First-principles data

At the rev-vdW-DF2 level, Al(C2H5)F adsorbed on the Al-terminated RuAl(100) surface shows a shortest bond from adsorbate Al to surface Ru of 2.44 Å, a shortest bond from adsorbate Al to surface Al of 2.68 Å, a shortest bond from adsorbate F to surface Al of 1.90 Å, a Al-C bond length within the adsorbate of 1.97 Å, a C-H bond length within the adsorbate of 1.10 Å and a C-C bond length within the adsorbate of 1.53 Å.

According to rev-vdW-DF2, AlHCl2/Ru(0001) has a shortest bond from adsorbate Al to surface Ru of 2.53 Å, a shortest bond from adsorbate Cl to surface Ru of 2.48 Å, a shortest bond from adsorbate H to surface Ru of 1.69 Å, a longest Al-Cl bond length within the adsorbate of 2.28 Å and a Al-H bond length within the adsorbate of 1.90 Å.